CaHfV2O8 (I-4m2), neutral V vacancy (site 1 of 2), 36-atom cell, from the pure elements by optB88-vdW (remark: doubtful: it includes the strain energy of another functional's geometry) → formation enthalpy 13.07 eV
rhombohedral ZrTa$_{2}$Ir$_{2}$Ga$_{2}$ intermetallic (R$\bar{3}$m) by vdW-DF-C09 → D(E) averaged from about 0.4 eV below to about 0.4 eV above E$_{F}$ 0.405 states/eV per atom
CdZn5SeTe5 (P3m1), Sb substituting for Se, 1 in 4 by HSE06 (remark: doubtful: it includes the strain energy of another functional's geometry) → energy of substitution 2.58 eV
monoclinic ordered TiBr$_{0.5}$Cl$_{1.5}$I (Pm) by rev-vdW-DF2 (remark: doubtful: the cells may differ in a second way, such as a distortion that only some of them made, so their differences needn't come from the stated change) → D(E) averaged from about 0.4 eV below to about 0.4 eV above E$_{F}$ 0.934 states/eV per atom, enthalpy of mixing ΔH$_{mix}$ from the Cmcm end members TiBr$_{2}$I and TiCl$_{2}$I -1.348 meV per atom
Hf6BGe2 (P31m), neutral Hf vacancy (11-fold site), 27-atom cell, from the pure elements by r²SCAN → formation enthalpy 3.74 eV
ScTe (P63/mmc), (11-20) surface, 8.1 Å film by HISS → work function φ 3.44 eV
chalcopyrite magnesium silicon phosphide (I$\bar{4}$2d) by DD-RSH-CAM → calculated width of the largest electronic gap close to E$_{F}$ 2.057 eV, calculated E$_{gap}$ (HOMO-LUMO) 2.057 eV; vs observed: band gap = 2.03 eV (chalcopyrite)
tetragonal Ti$_{5}$MoRu$_{4}$ intermetallic (P4/mmm), (110) facet, thickness t = 8.6 Å by r²SCAN → work function φ 4.55 eV